First-principles data

Compound & Symmetry & Case & Method & Remark & Result \\
\hline
In5P2As3 & I-4m2 & - & PBEsol & without LO-TO splitting & maximum zone-center phonon frequency (no LO-TO splitting) 308 cm-1 \\
Ba3Fe2GeO9 & P-3m1 & in the unit cell of Ba3Fe2SnO9 & PBEsol & - & computed Eg 0.0 eV \\
CrRu3Al2 & Cmmm & - & PBEsol & - & magnetic moment per atom 0.1 μ_B/atom \\
Rb2K2AgAuP2 & Pm & biaxially strained by +1.5% in the (010) plane, cell otherwise fixed & r2SCAN & - & computed direct gap Eg,dir 1.321 eV \\